DFT results

Ti2AlN (P63/mmc), Mn on Al's site by PBEsol on r²SCAN geometries -> magnetic moment of Mn 2.96 μB
HCOOH* → HCOO* + H* on Ru(0001) with 3.1 Me-amd per nm², 1.59 nm² cell, Me-amd: N,N'-dimethylacetamidinate by RPBE//rev-vdW-DF2 -> reverse activation barrier from the separately adsorbed products 0.77 eV
amorphous In-Ga-Zn oxide (In:Ga:Zn = 2:1:3), Ga atom (bonded to 4 O; 3.93 Å from the defect) at an O vacancy (charge 0; the missing O was bonded to 2 In, 1 Ga and 1 Zn; nearest metals In at 1.7 Å, Zn at 1.9 Å, Ga at 2.1 Å, In at 2.7 Å and Zn at 3.7 Å) by r²SCAN (remark: not checked against measurements; a learned potential made the glass; with the core hole its sign may differ) -> initial-state Ga 1s binding-energy shift (relative to its element's mean in the defect-free film) 0.12 eV, initial-state Ga 1s binding-energy shift (relative to the same atom without the defect) 0.09 eV
Co(CH$_{2}$CHCH$_{2}$)(CO)$_{3}$* on Co/Si-terminated CoSi(100) precovered with 5.1 I*/nm², lateral cell area: 1.56 nm² by optB88-vdW//rev-vdW-DF2 (remark: the same calculation in rev-vdW-DF2 missed its lab check on clean surfaces; an adsorbed state may be short-lived; it binds differently on the clean surface) -> change in adsorption energy from the clean surface (positive if weaker) 1.41 eV
amorphous Ta3N5, one N2 molecule, at one cell's lowest site, centred 2.24 Å from the nearest atom of the undisturbed glass, closest contact N to Ta 2.20 Å by rev-vdW-DF2 on r²SCAN+rVV10 geometries (remark: not checked against measurements; a learned potential made the glass; bonds of the glass change; for the intact gas, which may also react with the glass) -> solution energy (from the free gas, negative if bound) 1.38 eV
rearranged m-ZrO$_{2}$(001) slab with HBr adsorbed on the bare surface at an areal density of 2.8 nm⁻², A = 1.07 nm² per surface cell by r²SCAN+rVV10 (remark: a rebuilt layer, which a real surface needn't reach) -> shift of the vacuum level from the unmodified surface (against the potential deep in the slab) 0.12 eV
Si(111) with one chemisorbed chlorine atom on every atop site, one impact of a neutral 25 eV Ar atom, 0° incidence (along the normal), aimed 0.1 Å from the top Si atom, passing an Cl 2.1 Å above the top at 0.10 Å and an Si at the top at 0.10 Å, slab temperature 0 K, depths from the uppermost host atom, positive into the slab by r²SCAN molecular dynamics (remark: one trajectory, not a mean) -> gain in potential energy (at 1.2 fs) -0.01 eV, gain in potential energy (at 7.1 fs) 0.06 eV, gain in potential energy (at 13 fs) 1.02 eV, gain in potential energy (at 19.3 fs) 6.99 eV, gain in potential energy (at 24.1 fs) 13.63 eV, gain in potential energy (at 39.1 fs) 5.10 eV
titanium(IV) carbide (TiC) (Fm-3m), $\mathrm{I_{i}}$, ground-state site, kick-out geometry with I on the C site, I neighbors: 6 Ti and 13 C, matrix C shifted off-lattice by r²SCAN -> shortest I-Ti distance 2.46 Å, shortest I-C distance 2.92 Å, distance of I from the nearest ideal C site (a vacated one) 0.08 Å
adsorbate-free Pt (111) facet, C atom (in CO; bonded to O, and to Pt of the surface) of reacted Mo(CO)6 (split into C5MoO5 (on Pt) and CO (on Pt)), at a coverage of 0.94/nm² by r²SCAN on r²SCAN+rVV10 geometries (remark: other products may be lower) -> Bader charge of C (ground state) 1.13 e, Bader charge of C (with the core hole, counting its charge) 0.42 e, adsorbate's gain of Bader electrons with the core hole (which overstates the charge transfer) 1.13
gaseous Cu(SiH3)(cod), cod: 1,5-cyclooctadiene by ωB97X-D3(BJ) -> dipole moment 8.07 D
extra Ag atom in porous organosilicate dielectric (SiCOH) with 2 CH3 : 3 Si, net charge +1, Fermi energy at midgap, cell average over ground-state sites by PBEsol on r²SCAN geometries (remark: not checked against measurements; the glass is a bond-switching model) -> solution energy (against bulk Ag) 2.36 eV, solution energy (against a free Ag atom) -0.73 eV
SiH$_{3}$SiH$_{2}$SiH$_{2}$–H bond-breaking step Si$_{3}$H$_{8}$* → SiH$_{3}$SiH$_{2}$SiH$_{2}$* + H* on Si-terminated t-MoSi$_{2}$(112) with 2.4 (CH$_{3}$)$_{3}$CN nm⁻² preadsorbed, lateral cell area: 1.65 nm² by r²SCAN+rVV10//rev-vdW-DF2 (remark: the same calculation in rev-vdW-DF2 missed its lab check on clean surfaces' barriers) -> activation barrier from the adsorbed reactant 0.90 eV, reverse activation barrier from the separately adsorbed products 1.88 eV, energy of the transition state relative to the gas-phase reactant 0.51 eV
germanium (Ge), $\mathrm{In_{Ge}}$-$\mathrm{N_{Ge}}$ associate, C_3v configuration in the 0 charge state, lattice constants fixed at measured values by PBEsol -> mean distance from N to 3 Ge neighbours (for the defect's N, 64-site cell, one k-point) 2.061 Å
Mn_Ni at the Σ5 (210)[001] STGB of CsCl-type NiAl, one solute per 0.73 nm² of GB, occupying the Ni site that is most compressed by r²SCAN (remark: not checked against measurements) -> segregation energy from a substitutional site in bulk NiAl (negative if bound) -0.32 eV
α-cristobalite SiO$_{2}$(101) with a single-silanol density of 4.9 nm⁻², band of the rock of CH3 bonded to Si (mixed with the antisymmetric Si-C stretch of CH3 bonded to Si; motion of the slab's own bonds; the 3rd highest in wavenumber of 3 such; 2 modes per cell) at the reacting site before the step O-SiMe3* + SiH(NMe2)3 → O-SiH(NMe2)2* + SiMe3(NMe2) (earlier: SiMe3(NMe2) binds at O-H and loses NMe2 as HNMe2), A$_{cell}$ = 1.6 nm² by r²SCAN+rVV10 (remark: such values missed their lab check in r2SCAN+rVV10; less sure, as it couples to atoms that were held) -> harmonic wavenumber (intensity-weighted mean) 665 cm-1, harmonic wavenumber with D in place of H 501 cm-1
Co(CF$_{3}$)(CO)$_{4}$(g) dissociating to Co(CO)$_{4}$(g) and CF$_{3}$(g) by PBE0-D3(BJ)//ωB97X-D3(BJ) (remark: not checked against measurements; the double hybrid and the other functionals disagree) -> bond dissociation energy at 0 K 1.90 eV